Computed values

Formula, System, Method, Remark, Work function [eV]
TaS2, "sheet, two layers, parallel, S over a deeper S", rev-vdW-DF2, -, 5.29
Nb1 S2, "2D sheet, bilayer, parallel stacking, S above a hollow site", DFT-LDA, -, 6.18
C, "2D sheet, bilayer, parallel stacking, C above a hollow site", SCAN, doubtful, 4.30
MoSTe, "sheet, two layers, turned 180°, S over Mo", optB88-vdW, doubtful, 3.63